Computed values

Fe_Si in diamond cubic Si (charge 0, spin 2, about Cs symmetry, nucleus: Fe with 4 Si at 2.39 to 2.44 Å, part of the defect and with the most spin) was studied in HSE06, where its net unpaired spin inside the atomic Voronoi polyhedron equals 3.622 electrons, its integrated s spin density inside the atomic PAW sphere equals 0.029 electrons, its integrated p spin density inside the atomic PAW sphere equals 0.093 electrons and its N_d↑ − N_d↓ in the atom's PAW sphere equals 3.237 electrons.